[r2SCAN+rVV10] OTi3Zn (Cmcm): density = 5.63 g/cm³, energy above competing phases = 1 meV/atom, cohesive energy = 5.19 eV/atom, states at Fermi level = 0.61 per eV per atom
[r2SCAN+rVV10] Cs2PbTe3 (C2/m): density = 5.18 g/cm³, energy above competing phases = 126 meV/atom, cohesive energy = 2.80 eV/atom
[r2SCAN+rVV10] Y3InO6 (Ia-3): density = 5.50 g/cm³, energy above competing phases = 31 meV/atom, cohesive energy = 6.65 eV/atom
[r2SCAN meta-GGA] KLiSe (P4/nmm), treated as non-magnetic: density = 2.84 g/cm³, cohesive energy = 3.06 eV/atom
[HSEsol] Ge8SSb15Zn8 (C2): density = 5.61 g/cm³, energy above competing phases = 81 meV/atom
[r2SCAN meta-GGA] Al3Sc2V (R-3m): density = 3.38 g/cm³, energy above competing phases = -19 meV/atom, cohesive energy = 4.39 eV/atom, states at Fermi level = 0.52 per eV per atom
[r2SCAN meta-GGA] Ba2Ni5Ge4 (C2/m): density = 6.78 g/cm³, energy above competing phases = 1 meV/atom, cohesive energy = 4.36 eV/atom, states at Fermi level = 0.61 per eV per atom
[DFT (PBEsol)] ordered ThSb0.5P0.5 (R-3m): density = 9.27 g/cm³, energy above competing phases = -9 meV/atom, states at Fermi level = 0.42 per eV per atom
[r2SCAN+rVV10] Sc4SiS2 (R-3m): density = 3.26 g/cm³, energy above competing phases = 171 meV/atom, cohesive energy = 5.36 eV/atom, states at Fermi level = 0.44 per eV per atom
[r2SCAN meta-GGA] FeAsSe (P21/c): density = 7.34 g/cm³, cohesive energy = 3.59 eV/atom; vs experiment: density 7.24 g/cm³ (arsenopyrite type, 298 K, X-ray density)
[r2SCAN meta-GGA] bismuth(III) selenite (Pnma): density = 6.02 g/cm³, energy above competing phases = 28 meV/atom, cohesive energy = 3.72 eV/atom
[BEEF-vdW] HgLaMg11 (C2/m): density = 3.21 g/cm³, states at Fermi level = 0.39 per eV per atom
[r2SCAN meta-GGA] In16MnTi47 (Cm): density = 5.90 g/cm³, energy above competing phases = 9 meV/atom, cohesive energy = 4.28 eV/atom, states at Fermi level = 0.65 per eV per atom
[r2SCAN meta-GGA] Pd2RuTa (P4/mmm): density = 13.80 g/cm³, energy above competing phases = 57 meV/atom, cohesive energy = 5.97 eV/atom, states at Fermi level = 0.77 per eV per atom
[r2SCAN meta-GGA] Ta11V4 (P42/mnm): density = 14.24 g/cm³, energy above competing phases = 40 meV/atom, cohesive energy = 7.10 eV/atom, states at Fermi level = 0.79 per eV per atom
[r2SCAN meta-GGA] AuP27Zr26 (Fm-3m): density = 5.64 g/cm³, energy above competing phases = 69 meV/atom, cohesive energy = 5.93 eV/atom, states at Fermi level = 0.43 per eV per atom
[r2SCAN+rVV10] germanous oxide (P4/nmm): density = 5.40 g/cm³, energy above competing phases = 295 meV/atom, cohesive energy = 4.59 eV/atom
[r2SCAN meta-GGA] Pt2SmZn3 (P6/mmm): density = 11.74 g/cm³, energy above competing phases = -4 meV/atom, states at Fermi level = 0.40 per eV per atom
[r2SCAN meta-GGA] B3Cu2Ir4 (Amm2): density = 15.23 g/cm³, energy above competing phases = 1 meV/atom, cohesive energy = 6.30 eV/atom, states at Fermi level = 0.28 per eV per atom
[r2SCAN meta-GGA] BiInS2 (P21/m): density = 5.96 g/cm³, energy above competing phases = 19 meV/atom, cohesive energy = 3.19 eV/atom
[r2SCAN meta-GGA] Hf4N5Sr (I4/m): density = 11.57 g/cm³, energy above competing phases = 167 meV/atom, cohesive energy = 6.75 eV/atom, states at Fermi level = 0.24 per eV per atom
[r2SCAN+rVV10] C3Hf4Sb (P63/mmc): density = 12.30 g/cm³, energy above competing phases = 4 meV/atom, cohesive energy = 7.58 eV/atom, states at Fermi level = 0.22 per eV per atom
[HSEsol] CaBe7Sn8Sb16 (I-4): density = 5.48 g/cm³, energy above competing phases = 64 meV/atom
[r2SCAN+rVV10] Ge2Te3 (C2/m): density = 4.97 g/cm³, energy above competing phases = 54 meV/atom, cohesive energy = 3.13 eV/atom